| Formula | System | Functional | Remark | Co 2p3/2 core-level shift with respect to the substrate line [eV] |
|---|---|---|---|---|
| clean Co(0001) surface | surface Co atom (bonded to 9 Co, and to O of the adsorbate; 0.1 Å above the adsorbate-free surface's top heavy atom; one of 2 alike) beside intact adsorbed tBuCOOH, θ = 1.19 nm⁻² | PBEsol ΔSCF on r²SCAN+rVV10 geometries | its lab check passed, but had no case like this; about the mean of a spin-split line | -0.24 |